DFT results

amorphous In-Ga-Zn-O (In:Ga:Zn = 1:1:2), O atom (bonded to 3 In and 1 Zn; 1.96 Å from the defect) at an O vacancy (charge +2; the missing O was bonded to 3 In and 1 Zn; nearest metals In at 2.1 Å, In at 2.2 Å, Zn at 2.4 Å, In at 2.8 Å and Zn at 3.5 Å) by DFT (r2SCAN) (remark: such values missed their lab check; a learned potential made the glass; includes a lasting rearrangement of the glass) -> C_Q (e²qQ/h) of ¹⁷O -3.71 MHz, electric field gradient asymmetry parameter 0.73
Si-doped antipolar orthorhombic Pbca ZrO2 with 6.25% of the cation sites occupied by Si, in-plane lattice fixed to the polar phase's (001) plane at +2% biaxial strain, most stable orientation of this phase, one Zr30Si2O64 special quasirandom structure by DFT (r2SCAN) (remark: not checked against measurements) -> short lattice constant of the pseudocubic cell 4.949 Å, middle pseudocubic lattice parameter 5.161 Å, longest edge of the pseudocubic cell 5.435 Å